Computed values

Sn₂TiWS₈ (space group C2/m), neutral hydrogen in an interstitial position, 24 atoms per supercell by r2SCAN+SOC → density of states within about 0.4 eV of the Fermi energy 0.351 states/eV per atom
FeCrV₆ (space group P4/mmm) by PBEsol → average volume per atom 12 Å3/atom
Mg₈CaSrGe₆ (space group I4/mmm) by TM (remark: doubtful: the cell isn't fully relaxed) → formation enthalpy -0.4 eV atom⁻¹
PtCo₃ (space group I4/mmm), neutral missing platinum atom, 32 atoms per supercell by r²SCAN → density of states within about 0.4 eV of the Fermi energy 0.814 states/eV per atom, near-E_F spin polarization -70.14 %, net μ_spin per cell 49.58 μB, highest spin moment of any atom 2.094 μB
La3Mn2N5 (space group Immm), (100) surface, 3.6 Å film by r²SCAN (remark: not the ground state) → ionization potential (IP) 1.8 eV
gamma-TiCu (space group P4/nmm), Mn substituting for Ti, 1 in 16 by optPBE-vdW (remark: doubtful: it includes the strain energy of another functional's geometry) → substitution energy 0.8 eV
CuBSSe (space group I2₁2₁2₁) by PET-OMat-S (machine-learned potential) → bulk elastic modulus 99 GPa
MgAgAs-type PtTiGe, lanthanum substituting for titanium, 1 out of 8 by B3PW91 → calculated widest DOS gap near the Fermi level E_F 1.276 eV, calculated energy of the lowest unoccupied state relative to the highest occupied state 0.000 eV
NiCo₂Si₃, thin film exposing the (112̄0) face, ~8 Å thick ({110} of the parent cubic lattice), outermost Co replaced by Ir by LDA → calculated E_g 0.0 eV
NbZr₂CN₂ (space group P3̄m1) by PET-OMat-S (machine-learned potential) → arithmetic mean of the Voigt and Reuss shear moduli 149.4 GPa, Hill Young's modulus E_H 373.1 GPa, C11 439.3 GPa, C12 143.2 GPa, C13 165.0 GPa, C33 400.7 GPa
Al₂Ga₂Te₃Se₃ (space group P1) by PBEsol+D3(BJ) (remark: doubtful: it includes the strain energy of another functional's geometry) → enthalpy of mixing ΔH_mix from the Cc end members GaAlTe₃ and GaAlSe₃ 19.64 meV per atom
CuAg₄ (space group C2/c), (110) surface, thickness t = 8.7 Å by r²SCAN → E_vac − E_F 4.2 eV
ReW₃S₇Se (space group P3m1), tellurium substituting for sulfur (site 7 of 7), 1 out of 21 by rVV10 → substitution energy 1.6 eV
ZnHgMg₂S₄ (space group P3m1), (112̄0) surface, thickness t = 8.0 Å by PBEsol → surface energy σ 0.4 J m-2
LuPo (space group Fm3̄m), zirconium substituting for lutetium, 1 out of 16 by r²SCAN → density of states within about 0.4 eV of the Fermi energy 0.698 states/eV per atom
Heusler TiCu2In (space group Fm-3m), neutral Ti-on-In antisite, 32-atom cell by r²SCAN → density of states within about 0.4 eV of the Fermi energy 0.559 states/eV per atom
CdCrO₆I (space group P312) by PET-OMat-S (machine-learned potential) (remark: not the ground state) → bulk elastic modulus 107 GPa
Rb₂GeClI₃ (space group Immm) by vdW-DF2 → elastic-constant Debye temperature T_D 119.2 K
Y₈As₄P₃S (space group R3̄m), neutral arsenic-on-phosphorus antisite defect, 32 atoms per supercell by PBEsol → density of states within about 0.4 eV of the Fermi energy 0.174 states/eV per atom
ZrMoSeTe3 (space group P3m1), I substituting for Te (site 3 of 3), 1 in 12 by OFR2 (remark: doubtful: it includes the strain energy of another functional's geometry) → substitution energy -0.6 eV
CaRbCsCl₄, thin film exposing the (100) face, thickness of about 8 Å, with substitution of the outermost Ca by Sr by HSEsol → calculated E_g 5.8 eV
Ga₅Ti₃ (space group Pmmm), tantalum substituting for titanium (next to 8 Ga and 4 Ti), 1 out of 12 by r2SCAN+rVV10 (remark: doubtful: it includes the strain energy of another functional's geometry) → substitution energy 0.6 eV
Mn₃CrTa₂ (space group R3̄m), tungsten substituting for tantalum, 1 out of 8 by r²SCAN (remark: doubtful) → density of states within about 0.4 eV of the Fermi energy 0.742 states/eV per atom, near-E_F spin polarization 21.11 %, net μ_spin per cell 18.98 μB, highest spin moment of any atom 2.358 μB
SnTi₂Hf₂S₁₀ (space group C2/m) by HSE06+D3(BJ) (remark: doubtful) → CBM effective mass 0.66 m_0